Calculated properties

Within hybrid DFT (HSE06), a lanthanum atom occupying a tin lattice site (LaSn) in ordered inverse spinel zinc orthostannate in P4_122 is found to have a nearest-neighbour distance dNN of La (neighbour: O), charge +1 of 2.25 Å, an off-centre displacement of the La atom at charge +1 of 0.41 Å, a nearest-neighbour distance dNN of La (neighbour: O), charge 0 of 2.23 Å, an off-centre displacement of the La atom at charge 0 of 0.31 Å, a nearest-neighbour distance dNN of La (neighbour: O), charge -1 of 2.26 Å and an off-centre displacement of the La atom at charge -1 of 0.27 Å.